Simulation summary

According to r²SCAN+rVV10//rev-vdW-DF2, the reaction H2* → 2 H* on Mo(110) precovered with 8.9 Cl per nm² (1.12 nm² cell) (remark: the same calculation in rev-vdW-DF2 missed its lab check on clean surfaces' barriers) has an energy barrier for the surface reaction from the adsorbed initial state of 0.45 eV and an ETS − E(gas-phase reactant) of 0.40 eV. At the optB88-vdW//rev-vdW-DF2 level, the reaction CH4* → CH3* + H* on Al/Ni-terminated NiAl(110) precovered with 8.5 CH3 per nm² (0.94 nm² cell) (remark: the same calculation in rev-vdW-DF2 missed its lab check on clean surfaces' barriers; the barrier may be too high, as the path starts above the reactants' lowest state) shows an energy barrier for the surface reaction from the adsorbed initial state of 2.43 eV, a reverse reaction barrier with respect to separately adsorbed products of 0.82 eV, an ETS − E(gas-phase reactant) of 2.25 eV and a transition-state destabilization relative to the clean surface, both energies referenced to the gas (positive = less stable) of 0.93 eV. At the rev-vdW-DF2 level, the reaction cyclo[C(C(CH3)2)CHCHC(CH2)CHCH]* → cyclo[C(C(CH2)(CH3))CHCHC(CH2)CHCH]* + H* on Ru(0001) (remark: this method missed its lab check) shows an energy barrier for the surface reaction from the adsorbed initial state of 0.49 eV and an ETS − E(gas-phase reactant) of -3.98 eV. According to r²SCAN+rVV10//rev-vdW-DF2, the reaction HCl* → Cl* + H* on Ni/Si-terminated NiSi(111) precovered with 3.5 Cl per nm² (supercell area of 1.16 nm²) (remark: the same calculation in rev-vdW-DF2 missed its lab check on clean surfaces' barriers) has an energy barrier for the surface reaction from the adsorbed initial state of 0.35 eV, an ETS − E(gas-phase reactant) of 0.07 eV and a transition-state destabilization relative to the clean surface, both energies referenced to the gas (positive = less stable) of 0.35 eV. At the r²SCAN+rVV10//rev-vdW-DF2 level, the surface reaction HCOO_ads → HCO_ads + O_ads on single-crystal Rh(111) (remark: the same calculation in rev-vdW-DF2 missed its lab check; the slab's lower magnetic state isn't used) shows an energy barrier for the surface reaction from the adsorbed initial state of 1.17 eV. According to rev-vdW-DF2, the reaction SiF(CH3)3* → SiF(CH3)2* + CH3* on Ir(111) (remark: this method missed its lab check) has an energy barrier for the surface reaction from the adsorbed initial state of 1.02 eV and an ETS − E(gas-phase reactant) of 0.61 eV. At the r²SCAN+rVV10//rev-vdW-DF2 level, the surface reaction SiHCl3_ads → SiCl3_ads + H_ads on single-crystal Co(0001) (remark: the same calculation in rev-vdW-DF2 missed its lab check; the path may rise further; it probably has a faster way to split; only an estimate, as no saddle converged; further bonds break past the saddle) shows an energy barrier for the surface reaction from the adsorbed initial state of 0.35 eV and an ETS − E(gas-phase reactant) of -0.17 eV. According to r²SCAN+rVV10//rev-vdW-DF2, (CH3)3CN* decomposition to CH3C(CH2)(CH3)N* + H* over Mo/N-terminated β-Mo2N(001) (remark: the same calculation in rev-vdW-DF2 missed its lab check) has an energy barrier for the surface reaction from the adsorbed initial state of 0.85 eV. According to r²SCAN+rVV10//rev-vdW-DF2, the bond scission of adsorbed Ti(CH2)(CH3) that gives Ti(CH3)* and CH2* on Si-terminated C54-type TiSi2(111) (remark: the same calculation in rev-vdW-DF2 missed its lab check) has an energy barrier for the surface reaction from the adsorbed initial state of 0.61 eV. At the r²SCAN+rVV10//rev-vdW-DF2 level, the reaction cyclo[CH(Si)CHCHCHCH]* → (Cp)* + Si* on Si-terminated tetragonal MoSi2(112) (remark: the same calculation in rev-vdW-DF2 missed its lab check) shows an energy barrier for the surface reaction from the adsorbed initial state of 0.49 eV. According to optB88-vdW//rev-vdW-DF2, the reaction chain-C6* → CCCC* + C2* on Ru/Si-terminated CsCl-type RuSi(110) (chain-C6: a chain of bare carbon atoms) (remark: the same calculation in rev-vdW-DF2 missed its lab check; the surface itself rearranges; a much lower path may exist) has an energy barrier for the surface reaction from the adsorbed initial state of 1.80 eV.